Calculated properties

rVV10 run on hafnium zirconium titanium selenide Hf2ZrTiSe8 (P3m1, #156), neutral Se-site vacancy (site 1 of 8), relative to the pure elements, supercell of 36 atoms finished: E_f = 3.44 eV
HSE12s run on Ir4CoAl5 (P4/mmm), (110) surface, 4.2 Å film finished: magnetic moment = 0.14 μ_B/atom
SevenNet-l3i5 (machine-learned potential) run on Ag5In2Sn2 (P-1) (remark: doubtful: it relaxed to a cell whose proportions differ from the given one's by over 8%) finished: volume = 21.6 A^3/atom
revTPSS run on Ag5Pb2O6 (P-31m), Cl substituting for O, 1 in 12 finished: electronic DOS in a window of about ±0.4 eV centered on the Fermi energy = 0.095 states/eV per atom